HSE06 run on PtAg₂Cu₃ [Pmmm, #47], (110) surface, 6.6 Å thin film finished: density of states within about 0.2 eV of the Fermi energy = 0.244 states/eV per atom
LDA run on Cu2Sn3, (0001) film, about 13 Å thick finished: density of states within about 0.2 eV of the Fermi energy = 0.506 states/eV per atom
r2SCAN+D3(BJ) run on PdCuZnAl [P4mm], (110) surface, 6.4 Å film (remark: doubtful) finished: density of states within about 0.2 eV of the Fermi energy = 0.364 states/eV per atom
BEEF-vdW run on HfMoGe [Pnma], (001) surface, 8.3 Å film finished: density of states within about 0.2 eV of the Fermi energy = 0.620 states/eV per atom